DFT results

- tetragonal Al2SbAs [No. 115], germanium at the antimony position, atomically ordered alloy: DD-RSH-CAM (remark: not converged with the cell's size; this method missed its lab check on levels) E_ZPL (electron capture, initial charge 0) 1.13 eV, Franck-Condon shift dFC for capture of an electron by a center of charge 0 0.25 eV, avg. phonon energy (e⁻ capture at q = 0) 37 meV, Huang–Rhys factor S (lower bound, electron capture, q = 0) 6.8, classical barrier for nonradiative electron capture in the 0 charge state 0.76 eV, emission maximum assuming radiative electron capture by a center of charge 0 0.88 eV
- zircon (ZrSiO4), bismuth at the silicon position: DFT-HSE06 (remark: this method missed its lab check on levels) E_ZPL (electron capture, initial charge 0) 3.58 eV, Franck-Condon shift dFC for capture of an electron by a center of charge 0 1.11 eV, avg. phonon energy (e⁻ capture at q = 0) 78 meV, Huang–Rhys factor S (lower bound, electron capture, q = 0) 14.2, classical barrier for nonradiative electron capture in the 0 charge state 1.38 eV, emission maximum assuming radiative electron capture by a center of charge 0 2.47 eV
- HfZrO4 [P21], Br on O's site, an ordered alloy, on the 2a site with 2 Zr + 1 Hf + 1 O neighbours at a mean 2.21 Å: DFT-HSE06 (remark: the carriers may be the host's own; this method missed its lab check on levels) ZPL position for hole capture by a center of charge 0 5.00 eV, reorganisation energy λ for hole capture by a centre of charge 0 0.76 eV, mean phonon energy Eph for capture of a hole by the 0 charge state 70 meV, lower bound to the Huang-Rhys S factor for hole capture at a centre in charge state 0 10.9, classical activation energy for non-radiative capture of a hole by the defect with charge 0 5.93 eV, peak emission energy Eem for hole capture at charge 0 (if radiative) 4.24 eV
- zincblende aluminium phosphide, calcium at the aluminum position: DFT-HSE06 (remark: not checked against measurements) E_ZPL (electron capture, initial charge 0) 1.71 eV, Franck-Condon shift dFC for capture of an electron by a center of charge 0 0.35 eV, avg. phonon energy (e⁻ capture at q = 0) 34 meV, Huang–Rhys factor S (lower bound, electron capture, q = 0) 10.3, classical barrier for nonradiative electron capture in the 0 charge state 1.32 eV, emission maximum assuming radiative electron capture by a center of charge 0 1.36 eV
- cubic Mg3CdTe4 [No. 215], silver at the magnesium position, atomically ordered alloy: DFT-HSE06 E_ZPL (electron capture, initial charge 0) 2.20 eV, Franck-Condon shift dFC for capture of an electron by a center of charge 0 0.22 eV, avg. phonon energy (e⁻ capture at q = 0) 21 meV, Huang–Rhys factor S (lower bound, electron capture, q = 0) 10.5, classical barrier for nonradiative electron capture in the 0 charge state 4.54 eV, emission maximum assuming radiative electron capture by a center of charge 0 1.99 eV
- cubic Ga7AlAs8 [No. 216], strontium at the gallium position, ordered alloy, 24g site, CN = 4 (As), mean bond 2.46 Å: DD-RSH-CAM (remark: may be too deep; this method missed its lab check on levels) E_ZPL (electron capture, initial charge 0) 1.21 eV
- ferroelectric LN, copper at the niobium position: r²SCAN with HSE06 band edges (remark: this method missed its lab check on levels) ZPL position for hole capture by a center of charge -3 2.65 eV, reorganisation energy λ for hole capture by a centre of charge -3 0.71 eV, mean phonon energy Eph for capture of a hole by the -3 charge state 76 meV, lower bound to the Huang-Rhys S factor for hole capture at a centre in charge state -3 9.4, classical activation energy for non-radiative capture of a hole by the defect with charge -3 1.32 eV, emission FWHM at room temperature for hole capture in charge state -3 0.58 eV
- zincblende zinc sulphide [No. 216], germanium at the zinc position: DD-RSH-CAM (remark: a charge may not be stable) ZPL position for hole capture by a center of charge +1 2.18 eV, reorganisation energy λ for hole capture by a centre of charge +1 0.81 eV, mean phonon energy Eph for capture of a hole by the +1 charge state 37 meV, lower bound to the Huang-Rhys S factor for hole capture at a centre in charge state +1 22.1, classical activation energy for non-radiative capture of a hole by the defect with charge +1 0.58 eV, peak emission energy Eem for hole capture at charge +1 (if radiative) 1.37 eV
- InAl7N8 [Cm], Sc on In's site, an ordered alloy: DD-RSH-CAM E_ZPL (electron capture, initial charge +1) 4.95 eV, Franck-Condon shift dFC for capture of an electron by a center of charge +1 0.79 eV, avg. phonon energy (e⁻ capture at q = +1) 74 meV, Huang–Rhys factor S (lower bound, electron capture, q = +1) 10.6, classical barrier for nonradiative electron capture in the +1 charge state 5.51 eV, emission maximum assuming radiative electron capture by a center of charge +1 4.16 eV
- cubic boron arsenide [No. 216], manganese at the boron position: DFT-HSE06 (remark: this method missed its lab check on levels) E_ZPL (electron capture, initial charge 0) 1.12 eV, Franck-Condon shift dFC for capture of an electron by a center of charge 0 0.14 eV, avg. phonon energy (e⁻ capture at q = 0) 66 meV, Huang–Rhys factor S (lower bound, electron capture, q = 0) 2.1, classical barrier for nonradiative electron capture in the 0 charge state 1.77 eV, emission maximum assuming radiative electron capture by a center of charge 0 0.99 eV
- cubic Ga3AlP4 [No. 215], antimony at the gallium position, atomically ordered alloy: DFT-HSE06 E_ZPL (electron capture, initial charge +2) 1.16 eV, Franck-Condon shift dFC for capture of an electron by a center of charge +2 0.24 eV, avg. phonon energy (e⁻ capture at q = +2) 40 meV, Huang–Rhys factor S (lower bound, electron capture, q = +2) 6.1, classical barrier for nonradiative electron capture in the +2 charge state 0.87 eV, emission maximum assuming radiative electron capture by a center of charge +2 0.92 eV
- magnesium aluminum oxide spinel, lead at the magnesium position: r²SCAN with HSE06 band edges E_ZPL (electron capture, initial charge +1) 3.79 eV, Franck-Condon shift dFC for capture of an electron by a center of charge +1 1.01 eV, avg. phonon energy (e⁻ capture at q = +1) 91 meV, Huang–Rhys factor S (lower bound, electron capture, q = +1) 11.0, classical barrier for nonradiative electron capture in the +1 charge state 1.92 eV, luminescence band width at room temperature for capture of an electron by the defect with charge +1 0.73 eV
- rhombohedral LAO, iron in an interstitial position: DD-RSH-CAM (remark: a lower state may be missing; this method missed its lab check on levels) ZPL position for hole capture by a center of charge +1 4.40 eV, reorganisation energy λ for hole capture by a centre of charge +1 0.98 eV, mean phonon energy Eph for capture of a hole by the +1 charge state 71 meV, lower bound to the Huang-Rhys S factor for hole capture at a centre in charge state +1 13.9, classical activation energy for non-radiative capture of a hole by the defect with charge +1 2.97 eV, peak emission energy Eem for hole capture at charge +1 (if radiative) 3.42 eV
- alpha-germanium monoselenide, niobium at the germanium position: r²SCAN+rVV10 with HSE06 band edges E_ZPL (electron capture, initial charge +1) 0.90 eV, Franck-Condon shift dFC for capture of an electron by a center of charge +1 0.57 eV, avg. phonon energy (e⁻ capture at q = +1) 10 meV, Huang–Rhys factor S (lower bound, electron capture, q = +1) 56.1, classical barrier for nonradiative electron capture in the +1 charge state 0.05 eV
- c-boron phosphide, strontium at the boron position: DFT-HSE06 (remark: not converged with the cell's size; not checked against measurements) ZPL position for hole capture by a center of charge -1 1.07 eV
- Si2CN4 [Aea2], Ba on Si's site: r²SCAN with HSE06 band edges E_ZPL (electron capture, initial charge -1) 3.60 eV, Franck-Condon shift dFC for capture of an electron by a center of charge -1 0.98 eV, avg. phonon energy (e⁻ capture at q = -1) 94 meV, classical barrier for nonradiative electron capture in the -1 charge state 1.75 eV, luminescence band width at room temperature for capture of an electron by the defect with charge -1 0.74 eV
- InAlP2 [P-4m2], Hf on In's site: r²SCAN with HSE06 band edges + a polaron self-interaction correction (remark: this method missed its lab check on levels) ZPL position for hole capture by a center of charge 0 1.67 eV, reorganisation energy λ for hole capture by a centre of charge 0 0.13 eV, emission FWHM at room temperature for hole capture in charge state 0 0.19 eV
- Al8SbAs7 [F-43m], Ba on Al's site, an ordered alloy, on the 16e site with 4 As neighbours at a mean 2.48 Å: DFT-HSE06 (remark: not checked against measurements) E_ZPL (electron capture, initial charge 0) 0.97 eV, Franck-Condon shift dFC for capture of an electron by a center of charge 0 0.23 eV, avg. phonon energy (e⁻ capture at q = 0) 27 meV, classical barrier for nonradiative electron capture in the 0 charge state 0.59 eV, emission maximum assuming radiative electron capture by a center of charge 0 0.74 eV, luminescence band width at room temperature for capture of an electron by the defect with charge 0 0.27 eV
- cubic La2O3 [Ia-3], interstitial Ti: r²SCAN with HSE06 band edges (remark: a lower state may be missing; an unsure finite-size correction) ZPL position for hole capture by a center of charge +3 3.04 eV, reorganisation energy λ for hole capture by a centre of charge +3 1.06 eV, mean phonon energy Eph for capture of a hole by the +3 charge state 63 meV, lower bound to the Huang-Rhys S factor for hole capture at a centre in charge state +3 16.8, classical activation energy for non-radiative capture of a hole by the defect with charge +3 0.92 eV, emission FWHM at room temperature for hole capture in charge state +3 0.67 eV
- orthorhombic MgZnO2 [No. 26], rhodium at the zinc position, atomically ordered alloy: DFT-HSE06 ZPL position for hole capture by a center of charge 0 2.05 eV, reorganisation energy λ for hole capture by a centre of charge 0 1.37 eV, mean phonon energy Eph for capture of a hole by the 0 charge state 51 meV, lower bound to the Huang-Rhys S factor for hole capture at a centre in charge state 0 26.6, classical activation energy for non-radiative capture of a hole by the defect with charge 0 0.09 eV